When Si on N's site in Ba2VN3 in Cmce (site 8f at 0 0.1 0.37) is calculated with r2SCAN with HSE06 band edges, the luminescence band width at 300 K for capture of a hole by the defect with charge -1 is 0.36 eV.

We ran r2SCAN with HSE06 band edges on interstitial H in Mg3V2O8 in R-3m and found that its luminescence band width at 300 K for capture of a hole by the defect with charge 0 is 0.73 eV.

We ran r2SCAN with HSE06 band edges on a missing S atom (V$_{S}$) in orthorhombic Bi$_{2}$CuKS$_{4}$ in Cmc2$_{1}$, No. 36 (site 4a at 0 0.43 0.01) (remark: further charges may be stable) and found that its luminescence band width at 300 K for capture of a hole by the defect with charge 0 is 0.38 eV.

When Nb on Zn's site in ZnInGaO4 in R3m is calculated with r2SCAN with HSE06 band edges (remark: further charges may be stable), the luminescence band width at 300 K for capture of a hole by the defect with charge +2 is 0.66 eV.

We ran r2SCAN with HSE06 band edges on N at the O position (N$_{O}$) in pucherite (bismuth orthovanadate) (site 8d at 0.15 0.31 0.04) and found that its PL FWHM (300 K, electron capture, initial charge 0) is 0.68 eV.

We ran r2SCAN with HSE06 band edges on a Ga-on-In antisite (Ga$_{In}$) in orthorhombic Ba$_{2}$GaInO$_{5}$ in Imma, No. 74 and found that its PL FWHM (300 K, electron capture, initial charge +1) is 0.61 eV.

When N on O's site in KNa2O(OH) in I4mm (site 2a at 0 0 0.36) is calculated with r2SCAN with HSE06 band edges, the PL FWHM (300 K, electron capture, initial charge 0) is 0.74 eV.

When Tb on Na's site in Na2MgSi5O12 in P2/c (site 2f at 0.5 0.46 0.25) is calculated with r2SCAN with HSE06 band edges (remark: further charges may be stable), the luminescence band width at 300 K for capture of a hole by the defect with charge 0 is 1.06 eV.

We ran r2SCAN+rVV10 with HSE06 band edges on interstitial H (H$_{i}$) in vacancy-ordered double perovskite cesium hexaiodotellurate (remark: further charges may be stable) and found that its luminescence band width at 300 K for capture of a hole by the defect with charge 0 is 0.36 eV.

When F vacancy in CaZr2F10 in C2/c (site 4e at 0 0.32 0.25) is calculated with r2SCAN with HSE06 band edges, the luminescence band width at 300 K for capture of a hole by the defect with charge 0 is 0.79 eV.

We ran HSE06 on N at the O position (N$_{O}$) in cubic O$_{6}$Sc$_{3}$Y in Ia-3, No. 206 and found that its PL FWHM (300 K, electron capture, initial charge 0) is 0.69 eV.

We ran r2SCAN with HSE06 band edges on Ni on Si's site in 15R-SiC in R3m (site 3a at 0 0 0) and found that its PL FWHM (300 K, electron capture, initial charge 0) is 0.37 eV.

We ran r2SCAN with HSE06 band edges on Mg at the Sc position (Mg$_{Sc}$) in rhombohedral GaO$_{6}$Sc$_{3}$ in R-3, No. 148 (remark: further charges may be stable) and found that its PL FWHM (300 K, electron capture, initial charge 0) is 0.67 eV.

We ran r2SCAN with HSE06 band edges on a Ti-on-Ge antisite (Ti$_{Ge}$) in rhombohedral GeO$_{14}$Ti$_{3}$Y$_{4}$ in R-3m, No. 166 (remark: further charges may be stable) and found that its PL FWHM (300 K, electron capture, initial charge +3) is 0.75 eV.

When a S-on-Zn antisite (S$_{Zn}$) in zinc-blende ZnS in F-43m, No. 216 is calculated with r2SCAN with HSE06 band edges, the luminescence band width at 300 K for capture of a hole by the defect with charge -1 is 0.56 eV.

When a Ca interstitial (Ca$_{i}$) in orthorhombic Ca$_{2}$Se$_{4}$Si in Pnma, No. 62 is calculated with r2SCAN+rVV10 with HSE06 band edges (remark: further charges may be stable), the luminescence band width at 300 K for capture of a hole by the defect with charge 0 is 0.49 eV.

When a missing Sr atom (V$_{Sr}$) in trigonal CaO$_{3}$Sr$_{2}$ in P-3m1, No. 164 is calculated with r2SCAN with HSE06 band edges, the PL FWHM (300 K, electron capture, initial charge -1) is 0.59 eV.

We ran HSE06 on Ce at the Zr position (Ce$_{Zr}$) in monoclinic HfZrO$_{4}$ (HZO) in P2$_{1}$, No. 4 and found that its luminescence band width at 300 K for capture of a hole by the defect with charge -1 is 0.68 eV.

When interstitial Sc in Sc2In4O9 in P-3c1 is calculated with r2SCAN with HSE06 band edges (remark: further charges may be stable), the luminescence band width at 300 K for capture of a hole by the defect with charge +2 is 0.59 eV.

When Ce at the Ga position (Ce$_{Ga}$) in triclinic AlGa$_{3}$O$_{6}$ in P-1, No. 2 (site 2i at 0.08 0.32 0.19) is calculated with r2SCAN with HSE06 band edges, the luminescence band width at 300 K for capture of a hole by the defect with charge 0 is 0.63 eV.

When Cl at the O position (Cl$_{O}$) in bixbyite lutetium(III) oxide is calculated with HSE06, the luminescence band width at 300 K for capture of a hole by the defect with charge 0 is 0.67 eV.

We ran r2SCAN+rVV10 with HSE06 band edges on Se vacancy in Ga2TeSe2 in I41md and found that its luminescence band width at 300 K for capture of a hole by the defect with charge -1 is 0.44 eV.

When a missing Si atom (V$_{Si}$) in magnesium metasilicate ilmenite is calculated with r2SCAN with HSE06 band edges (remark: further charges may be stable), the PL FWHM (300 K, electron capture, initial charge -3) is 0.87 eV.

We ran r2SCAN+rVV10 with HSE06 band edges on a missing P atom (V$_{P}$) in cubic AlIn$_{7}$P$_{8}$ in F-43m, No. 216 (site 16e at 0.88 0.88 0.88) and found that its luminescence band width at 300 K for capture of a hole by the defect with charge 0 is 0.29 eV.